Computed values

compound & space group & functional & remark & result \\
\hline
KAlSb$_4$ & Pnma & derived from AMSET without the carriers' screening of phonons (r2SCAN's bands fitted to HSE06's, with spin-orbit coupling), and from the phonons' Boltzmann equation (r2SCAN+rVV10) & - & peak p-type ZT at 600 K with the lattice thermal conductivity scaled from 300 K 0.683 \\
ScHfTi$_2$Sb$_2$ & I4mm & PBEsol & - & bulk modulus B$_0$ 115 GPa \\
BeZnSi$_2$P$_4$ & I-4 & AMSET without the carriers' screening of phonons (r2SCAN's bands fitted to HSE06's, with spin-orbit coupling) & - & AMSET-calculated electron mobility μ$_e$ at 600 K 189 cm2/V·s; AMSET power factor at 600 K and optimal electron doping 54.1 μW/(cm K²); thermoelectric power from AMSET for 10¹⁹ electrons/cm³ at 600 K -392 μV/K; ZT at optimal n-type doping (T = 600 K, assumed κ$_L$) 1.57; electron drift mobility along the second-best axis at T = 600 K from AMSET 181 cm2/V·s; 1/τ$_{POP}$ (electrons, pure crystal, 600 K) 20.5 per ps \\
HfVO$_4$ & P2/c & r2SCAN+U & without LO-TO splitting & highest optical phonon frequency at Γ 792 cm⁻¹ \\